r²SCAN predicts that neutral V_Ga (12-fold site) in DyCoGa5 in P4/mmm, #123 (28-atom cell, μi = μi(pure element)) (remark: doubtful: the cells may be in different spin or electronic states, so their differences needn't come from the stated change) has an energy of formation of 0.10 eV.
PBEsol predicts that a neutral Ga-on-In antisite in InGa3P3Sb in Pm (32-atom cell, from the pure elements) has an energy of formation of -0.47 eV.
r²SCAN gives neutral V_Pd (next to 8 Pd and 4 Pt) in Pt2Pd3 in I4/mmm, #139 (25-atom supercell, Pd-rich conditions) an energy of formation of 1.17 eV.
mBEEF gives neutral V_Ir in Ti3Ir in Fm-3m, #225 (32-atom supercell, Ir-rich conditions) (remark: doubtful: it includes the strain energy of another functional's geometry) an energy of formation of 5.42 eV.
HSE06 gives neutral V_Si (site 1 of 5) in Ge10Si5C in P1, #1 (32-atom cell, μi = μi(pure element)) (remark: doubtful: it includes the strain energy of another functional's geometry) an energy of formation of 2.72 eV.
PET-OMat-S (machine-learned potential) gives neutral V_Te (site 7 of 7) in Cd8SeTe7 in R3m, #160 (48-atom cell, μi = μi(pure element)) an energy of formation of 2.49 eV.
rev-vdW-DF2 gives a neutral Rh-on-In antisite in LaRhIn in P31m (27-atom cell, from the pure elements) (remark: doubtful: it includes the strain energy of another functional's geometry) an energy of formation of 0.91 eV.
PBEsol predicts that neutral As_Sb (site 2 of 5) in In6AsSb5 in P4mm, #99 (24-atom cell, μi = μi(pure element)) has an energy of formation of 0.11 eV.
LDA predicts that a neutral Ag interstitial in Ag4GaSn in C2/m (24-atom cell, from the pure elements) (remark: doubtful: it includes the strain energy of another functional's geometry) has an energy of formation of 0.28 eV.
r²SCAN gives neutral V_Pb in MgPbSnS3 in P3m1, #156 (24-atom cell, μi = μi(pure element)) an energy of formation of 0.85 eV.
PBEsol predicts that neutral Li_Zr in Rb2Li2ZrTe4 in C2, #5 (36-atom cell, μi = μi(pure element)) has an energy of formation of 2.39 eV.
HSE06 gives neutral V_Zn in HfZrMoZn in P4mm, #99 (32-atom cell, μi = μi(pure element)) (remark: doubtful: it includes the strain energy of another functional's geometry) an energy of formation of 1.85 eV.
PBEsol gives a neutral Ca-on-Mg antisite in CaMg3Bi3 in R-3 (28-atom cell, from the pure elements) an energy of formation of -0.45 eV.
vdW-DF2 gives neutral V_Cl in tetragonal antiperovskite Li2HOCl (40-atom cell, μi = μi(pure element)) (remark: doubtful: it includes the strain energy of another functional's geometry) an energy of formation of 5.25 eV.
LDA predicts that neutral Se_S in HfTiS2Se2 in P2/m, #10 (24-atom cell, μi = μi(pure element)) (remark: doubtful: it includes the strain energy of another functional's geometry) has an energy of formation of 0.59 eV.
PET-OMAD-S+D3(BJ) (machine-learned potential) predicts that neutral Hg_Zn in CdHg2ZnTe4 in P-4m2, #115 (32-atom cell, μi = μi(pure element)) has an energy of formation of 0.50 eV.